AlMoZr [Cmcm] by r²SCAN → D_calc 6.61 g/cm^3, cohesive energy (E_coh) 5.34 eV atom⁻¹, electronic DOS g(EF) 0.699 per eV per atom
Rh31Zn [Pm-3m] by r²SCAN → heat of formation 0.0 eV atom⁻¹